Simulation summary

Task: estimate the HSE06 result for Ag$_2$CdSiSSe$_3$ (Cm) (under biaxial strain of +1% in the (001) plane).
Answer: maximum first-shell bond length around silver 2.667 Å and strain component in the direction normal to (001) -1.314 %

Q: What does HSE06 give for K2Ag2ThS4 (C2/m) (-1.6% uniaxial strain along [100])?
A: The maximum first-shell bond length around silver is 2.899 Å and the average lateral strain is 0.354 %.

Task: estimate the r2SCAN result for Ba$_2$Cu$_3$AgO$_4$ (C2/m) (-1% [010] uniaxial strain).
Answer: maximum first-shell bond length around silver 2.098 Å and average lateral strain 0.262 %

Task: estimate the r2SCAN result for TiAg (Pmma) (+2.4% biaxial strain in the (010) plane).
Answer: maximum first-shell bond length around silver 2.961 Å and strain component in the direction normal to (010) -2.115 %